Computed values

With r2SCAN+rVV10, we obtain for HF/hydroxylated m-HfO$_{2}$(001), bridging OH density 7.6 nm⁻² (associative (non-dissociative) adsorption at 0.95 nm⁻²) (remark: at best metastable, as a reacted form is lower in r2SCAN+rVV10) a shortest bond from adsorbate F to surface Hf of 2.42 Å, a shortest hydrogen bond (F-H···O, from the adsorbate's H to the acceptor) of 1.50 Å and a largest change in F-H bond length on adsorption of 0.088 Å.